Formula	Case	Method	Remark	Result
bare β-Ga₂O₃(010)	ordered monolayer of the carboxylic acid C19H38O2 (R-COOH → RCOO* + H*, R = octadecyl, H* on a surface anion), packing density 4.37 molecules/nm², 3 per supercell	rev-vdW-DF2	this kind of calculation missed its lab check; such changes were mostly too negative	work function shift ΔΦ on coating (vacuum-level step, excluding band bending) -1.09 eV
clean rutile SnO₂ (110) surface	ordered monolayer of the phosphonic acid C6H2F5O3P (R-PO(OH)2 → RPO3H* + H*, R = pentafluorophenyl, H* on a surface anion), packing density 2.33 molecules/nm², 1 per supercell	optB88-vdW on rev-vdW-DF2 geometries	this kind of calculation missed its lab check; sensitive to the slab's thickness; such changes were mostly too negative; protons moved, so the layer isn't quite the equation's product	work function shift ΔΦ on coating (vacuum-level step, excluding band bending) -0.01 eV
pristine Ir(111)	ordered monolayer of the carboxylic acid C12H25NO2 (R-COOH → RCOO* + ½ H2, R = 11-aminoundecyl), packing density 3.93 molecules/nm², 1 per supercell	rev-vdW-DF2	this kind of calculation missed its lab check; such changes were mostly too negative	work-function modification Δϕ due to the coating -2.86 eV
pristine Al(111)	ordered monolayer of the sulfonic acid C6H6O3S (R-SO3H → RSO3* + ½ H2, R = phenyl), packing density 4.15 molecules/nm², 2 per supercell	BEEF-vdW on rev-vdW-DF2 geometries	this kind of calculation missed its lab check; such changes were mostly too negative; a thicker slab binds a little more weakly	work-function modification Δϕ due to the coating -1.64 eV
pristine Ag(111)	ordered monolayer of the alkyne C10H18 (R-C≡CH → RCC* + ½ H2, R = octyl), packing density 3.97 molecules/nm², 2 per supercell	r2SCAN+rVV10 on rev-vdW-DF2 geometries	this kind of calculation missed its lab check; such changes were mostly too negative	work-function modification Δϕ due to the coating -1.36 eV
uncovered (101̄0) surface of hexagonal wurtzite-type ZnO	ordered monolayer of the carboxylic acid C11H5F17O2 (R-COOH → RCOO* + H*, R = 1H,1H,2H,2H-perfluorodecyl, H* on a surface anion), packing density 1.99 molecules/nm², 1 per supercell	rev-vdW-DF2	this kind of calculation missed its lab check; such changes were mostly too negative	work function shift ΔΦ on coating (vacuum-level step, excluding band bending) -0.35 eV
bare tetragonal SrTiO3(001), TiO2-ended	ordered monolayer of the alcohol C18H38O (R-OH → RO* + H*, R = octadecyl, H* on a surface anion), 3.3 molecules per nm², 1 per cell	optB88-vdW on rev-vdW-DF2 geometries	this kind of calculation missed its lab check; such changes were mostly too negative	work function shift ΔΦ on coating (vacuum-level step, excluding band bending) -0.66 eV
bare Pt(111)	ordered monolayer of the thiol C11H25NS (R-SH → RS* + ½ H2, R = 11-aminoundecyl), 3.75 molecules per nm², 1 per cell	rev-vdW-DF2	this kind of calculation missed its lab check; such changes were mostly too negative	work-function modification Δϕ due to the coating -1.89 eV